First-principles data

With PET-OMat-S (machine-learned potential), we obtain for Ir2PtNiGe4 (Pm) a ΔEf of -0.37 eV/atom.

Calculations on tetragonal Ba2ZrPbO6 (barium zirconium lead oxide) (P4/mmm) with r2SCAN (remark: doubtful: it includes the strain energy of another functional's geometry) yield a ΔEf of -2.79 eV/atom.

With PET-OMat-S (machine-learned potential), we obtain for Mg2BiTaN4 (I-4m2) a ΔEf of -0.43 eV/atom.

Calculations on orthorhombic TaTi2C3 (tantalum titanium carbide) (Immm) with SCAN (remark: doubtful: it includes the strain energy of another functional's geometry) yield a ΔEf of -0.96 eV/atom.

Calculations on tetragonal Li2CoNiO4 (lithium cobalt nickel oxide) (I-4m2) with r2SCAN (remark: doubtful: it includes the strain energy of another functional's geometry) yield a ΔEf of -1.57 eV/atom.

Calculations on trigonal magnesium germanium diarsenide (P3m1) with PET-OMAD-S (machine-learned potential) yield a ΔEf of -0.12 eV/atom.

With PET-OMat-S (machine-learned potential), we obtain for tetragonal V4NbC5 (vanadium niobium carbide) (I4/mmm) a ΔEf of -0.43 eV/atom.

With PBE, we obtain for monoclinic Ga2Al2N3As (Cm) a ΔEf of -0.46 eV/atom.